Compound & Symmetry & System & Method & Remark & Result \\
\hline
c-boron nitride & - & titanium atom occupying a boron lattice site, charge 0, spin 1/2, about D2d symmetry, nucleus: B with 4 N at 1.56 Å, 3.62 Å from the atom with the most spin, mean of 2 alike & r²SCAN on HSE06 geometries & in a test radical the isotropic part was over 25% off the all-electron value & isotropic ¹¹B hyperfine coupling constant 0.01 MHz; ¹¹B anisotropic hyperfine constant b (A∥ = a + 2b) 0.50 MHz \\
Si2N2O & Cmc21 & Al on Si's site next to B on Si's site, charge 0, spin 1, about C1 symmetry, nucleus: B with 1 O at 1.44 Å and 3 N at 1.54 to 1.66 Å, part of the defect, 1.58 Å from the atom with the most spin & DD-PBE0 on HSE06 geometries & - & isotropic ¹¹B hyperfine coupling constant -17.6 MHz; ¹¹B anisotropic hyperfine constant b (A∥ = a + 2b) 1.08 MHz; boron-11 quadrupole coupling constant (QCC) 0.94 MHz; N↑ − N↓ in the atom's Voronoi cell -0.021 electrons \\